rhombohedral Cu3Se2 (R32), at 12 gigapascals by HISS -> calculated energy band gap 0.0 eV
tetragonal LiNi2Al (P4/mmm) by DFT-PBEsol -> calculated energy band gap 0.0 eV
scheelite lutetium lithium fluoride by hybrid DFT (HSE06) -> calculated energy band gap 10.1 eV [measured: band gap 10.4 eV (scheelite, single crystal)]
rhombohedral Co2AuSn4 (R-3m), at 10 gigapascals by DFT (LDA) -> calculated energy band gap 0.0 eV